## Hf6Zr2CN7 in Pmmm, neutral Zr vacancy (next to 2 C and 4 N), 32-atom cell
HISS results
DOS within ~0.4 eV of E$_F$: 0.192 states/eV per atom

## CdI2-type zirconium(IV) telluride
DFT-LDA results
DOS within ~0.4 eV of E$_F$: 0.308 states/eV per atom

## Hf$_2$O$_8$TiW in C2, #5, N replacing O (N$_\text{O}$) (next to 2 Hf and 1 W), 1 out of 24
GGA-PBEsol results
DOS within ~0.4 eV of E$_F$: 0.405 states/eV per atom
degree of spin polarisation around E$_F$: 38.00 %
total spin magnetic moment of the cell: 2.964 Bohr magnetons
largest atomic spin magnetic moment: 0.593 Bohr magnetons

## AgAl$_2$Ti in I$\bar{4}$m2, #119, neutral Al-on-Ag antisite (Al$_\text{Ag}$), 36-atom host supercell
DFT-LDA results
DOS within ~0.4 eV of E$_F$: 0.792 states/eV per atom